Simulation summary

HSE06-D3(BJ)//r2SCAN+rVV10 with a ωB97M-V cluster correction gives the reaction Si-O-H* + Sn(NMe2)4 → Si-O-Sn(NMe2)3* + HNMe2 (next cycle's ligand exchange; following O-H* + SiCl4 → O-SiCl3* + HCl and then O-SiCl3* + H2O → O-SiCl2(OH)* + HCl and then O-SiCl2(OH)* + H2O → O-SiCl(OH)2* + HCl and then O-SiCl(OH)2* + H2O → O-Si(OH)3* + HCl; the grafted Si is bonded to one O of the surface) on (101) face of α-cristobalite (SiO₂) bearing 4.9 single silanols (≡Si–OH) per square nanometre (computational cell spanning 1.63 nm^2) (remark: r2SCAN+rVV10 missed its lab check on barriers) an activation barrier (from the adsorbed state) of 0.45 eV, a transition-state energy (relative to the separated reactants) of -1.03 eV, a reverse barrier (from the adsorbed products) of 0.96 eV and an overall barrier (largest rise from any state to a later one, desorption included) of 0.76 eV.
r2SCAN+rVV10 predicts that the reaction O-H* + Zr(NMe2)4 → O-Zr(NMe2)3* + HNMe2 (first ligand exchange) on Ge(100)-(2×1), with one OH and one H on each dimer, and every OH on the same side of the row (1.28 nm² cell) (remark: this method missed its lab check on barriers; no saddle was found; the barrier from the intact adsorbed state is unknown) has an activation barrier (from the start of the path) of 0.00 eV and an overall barrier (largest rise from any state to a later one, desorption included) of 0.96 eV.
r2SCAN+rVV10 predicts that the etch step H2O2(g) → H2O (near the surface, with no covalent bond to it) + O (on the site's own Si and its neighbour Si), with the surface's Si-Si (the named bond) parted (the first reaction of H2O2 near the Si-Si chain bond of (*Si)(*SiH)2SiH) on hydrogen-terminated silicon (110) with one Si-H bond per top-layer atom (lateral cell size: 1.25 nm²) (remark: this method missed its lab check on barriers; another bond may react more easily) has an activation barrier (from the adsorbed state) of 0.80 eV, a transition-state energy (relative to the separated reactants) of 0.60 eV, a reverse barrier of 5.42 eV and an overall barrier (largest rise from any state to a later one) of 0.80 eV.
r2SCAN+rVV10 predicts that the etch step (*N)2SiF2 + H2O(g) → (*N)SiF2(OH) + *NH (H2O breaking the Si-N back bond; once the site has reacted with 1 HF; the site also has a dative bond to *NH2) on β-Si₃N₄(0001) (F: 6.0 nm⁻², NH: 6.0 nm⁻²) (lateral cell size: 1.50 nm²) (remark: this method missed its lab check on barriers; a higher saddle may lie on the way; a lower path may exist) has an activation barrier (from the adsorbed state) of 1.09 eV and a transition-state energy (relative to the separated reactants) of 0.66 eV.